DFT results

Formula  Symmetry  Theory  Remark  ΔHf [eV atom⁻¹]  expt.
UFeAl  P-62m  PET-OMat-S (machine-learned potential)  -  -0.23  formation enthalpy -74.1 kJ/mol (high-temperature calorimetry)
SrCd2As2  P-3m1  PBEsol  -  -0.62  -
MgLa2HfO6  R-3  LDA  -  -3.71  -
InAs  P-6m2  TPSS  -  0.22  InAs (F-43m): formation enthalpy -0.304 eV/atom (298 K)
RuCrIr6  P4/mmm  PET-OMat-S (machine-learned potential)  not the ground state  -0.11  -
Hf2BiAs  R-3m  HSE06  -  -0.64  -
Zr6CuTe2  P-62m  SG4  -  -0.60  -
PbReF6  R-3  LDA  doubtful: it includes the strain energy of another functional's geometry  -2.27  -
AsSb  P21/m  r²SCAN+D3(BJ)  -  0.09  -
D1a WNi4  -  LDA  -  -0.15  -
Os9O10  P-1  PBEsol  -  -0.23  -
PdZn7  Fm-3m  SevenNet-0 (machine-learned potential)  -  -0.18  -